Computed values

Task: estimate the MACE-MPA-0 (machine-learned potential) result for monoclinic CaCdBi<sub>4</sub>O<sub>12</sub> (Pm, no. 6) (remark: doubtful: the cell and its end members may not have kept one structure).
Answer: energy of mixing from CaBi2O6 and CdBi2O6 in the Pmn21 structure 1.319 meV/atom